* orthorhombic InTa7 (Cmmm), pressurized to 9 GPa: DFT-r2SCAN unit cell dimension a 6.524 angstrom, lattice constant b 12.92 angstrom, c 3.353 angstrom, mass density 16.24 g/cm3, average nearest-neighbor distance 2.818 angstrom, minimum distance from In to its nearest neighbors 2.940 angstrom
* trigonal Ni3Co5Pt2 (P3m1), pressurized to 20 GPa: DFT-PBEsol unit cell dimension a 2.520 angstrom, c 19.71 angstrom, mass density 13.19 g/cm3, average nearest-neighbor distance 2.392 angstrom, minimum distance from Pt to its nearest neighbors 2.520 angstrom, distance from platinum to the furthest atom in its first coordination sphere 2.592 angstrom